Simulation summary

PrSi2 (praseodymium disilicide) (I41/amd) by r2SCAN => V/N 21 Å³ per atom
ZnAlMoO4 (P-4m2) by DD-r²SCANH with spin-orbit coupling => calculated band gap Eg 3.4 eV
Fe7Ni16B6 (111) surface (F-43m) by r2SCAN (remark: on the FeNi side of (111), O next to Fe, H to Fe and Ni) => H2O dissociation barrier relative to the adsorbed molecule at the r2SCAN level 0.60 eV, transition-state (TS) energy for H2O splitting at the r2SCAN level -0.16 eV, final-state energy for H2O dissociation onto adjacent sites (r2SCAN) -1.33 eV
YZrGe2 (Amm2) by r²SCAN+rVV10 => V/N 20 Å³ per atom
InI (Cmcm) by HSE06+D3 => calculated smallest valence-to-conduction band separation at the same k-point 1.45 eV, calculated band gap including spin-orbit coupling 1.27 eV, calculated density 5.82 g/cm3; vs expt.: density = 5.31 g/cm³ (orthorhombic, 298 K)
YCu2ScTe4 (P2/m), no spin by HSEsol => V/N 27 Å³ per atom
Ca2SiS4 (calcium thiosilicate) (P21) by r2SCAN => V/N 22 Å³ per atom
Mg2Ti3Pt23 (P4mm), (117) surface by RPBE => hydrogen adsorption energy calculated with the RPBE functional -0.51 eV, adsorption energy of OH calculated with the RPBE functional -0.61 eV, ΔE(*H) − ΔE(*OH) (GGA-RPBE) 0.10 eV